DFT results

At the r2SCAN, against HSE06's band edges level, the H_i defect in orthorhombic BaTe in Cmcm (remark: relaxed again to a volume 8% larger than its try's) shows a depth of the donor charge transition level from the CBM of 1.03 eV, an acceptor level position above E_v of 0.99 eV, a distance of the deepest charge transition level from the closer band edge of 0.99 eV and a formation energy of H_i⁺ at the VBM of 0.84 eV.
At the a hydrogen-like model (on r2SCAN+rVV10's band mass) level, the H_i defect in orthorhombic OsGa2 in Fddd (remark: a hydrogen-like estimate) shows a depth of the donor charge transition level from the CBM of 0.01 eV and a distance of the deepest charge transition level from the closer band edge of 0.01 eV.
According to r2SCAN+rVV10, against HSE06's band edges, the H_i defect in NiAs-type MgTe in P6_3/mmc has a depth of the donor charge transition level from the CBM of 0.13 eV, an acceptor level position above E_v of 1.38 eV, a distance of the deepest charge transition level from the closer band edge of 0.13 eV and a formation energy of H_i⁺ at the VBM of 1.17 eV.
At the r2SCAN, against HSE06's band edges level, K on Ba's site in Ba3H5I in Cmcm shows a depth of the donor charge transition level from the CBM of 1.75 eV, a distance of the deepest charge transition level from the closer band edge of 1.72 eV and a dopant acceptor level above the VBM of 1.72 eV.
At the r2SCAN, against HSE06's band edges level, the H_i defect in orthorhombic SmInO3 (remark: 4f levels left out) shows a depth of the donor charge transition level from the CBM of 0.38 eV, an acceptor level position above E_v of 3.86 eV, a distance of the deepest charge transition level from the closer band edge of 0.38 eV and a formation energy of H_i⁺ at the VBM relative to H2 gas of -1.62 eV.
At the r2SCAN+rVV10, against HSE06's band edges level, the H_i defect in orthorhombic InCl in Cmcm shows a depth of the donor charge transition level from the CBM of 0.90 eV, an acceptor level position above E_v of 0.54 eV, a distance of the deepest charge transition level from the closer band edge of 0.54 eV and a formation energy of H_i⁺ at the VBM of 1.00 eV.
At the r2SCAN+rVV10, against HSE06's band edges level, interstitial H in HgCdZn2Te4 in I-4 shows a depth of the donor charge transition level from the CBM of 0.39 eV, an acceptor level position above E_v of 1.03 eV, a distance of the deepest charge transition level from the closer band edge of 0.39 eV and a formation energy of H_i⁺ at the VBM of 1.06 eV.
According to r2SCAN, against HSE06's band edges, the H_i defect in monoclinic Cu3PSe2S2 in Pc has a depth of the donor charge transition level from the CBM of 0.88 eV, a distance of the deepest charge transition level from the closer band edge of 0.74 eV, an acceptor level position above E_v of 0.74 eV and a formation energy of H_i⁺ at the VBM of 1.09 eV.
At the r2SCAN, against HSE06's band edges level, the Co_i defect in monoclinic ordered In0.125Al0.875N in Cm shows a depth of the donor charge transition level from the CBM of 0.89 eV, a distance of the deepest charge transition level from the closer band edge of 1.62 eV and an acceptor level position above E_v of 4.22 eV.
At the r2SCAN, against HSE06's band edges level, the H_i defect in orthorhombic Ag3TaTe2Se2 in Cmm2 shows a depth of the donor charge transition level from the CBM of 1.39 eV, an acceptor level position above E_v of 0.76 eV, a distance of the deepest charge transition level from the closer band edge of 0.76 eV and a formation energy of H_i⁺ at the VBM of 1.52 eV.
At the r2SCAN, against HSE06's band edges level, a vanadium atom occupying an Ac lattice site in cubic ordered AcGa0.5Al0.5O3 in Fm-3m shows a depth of the donor charge transition level from the CBM of 3.76 eV, an acceptor level position above E_v of 3.13 eV and a distance of the deepest charge transition level from the closer band edge of 2.42 eV.
At the r2SCAN, against HSE06's band edges level, the H_i defect in monoclinic Sr3LaZr4AsO11 in P2_1 shows a depth of the donor charge transition level from the CBM of 0.67 eV, an acceptor level position above E_v of 1.35 eV, a distance of the deepest charge transition level from the closer band edge of 0.67 eV and a formation energy of H_i⁺ at the VBM of 0.08 eV.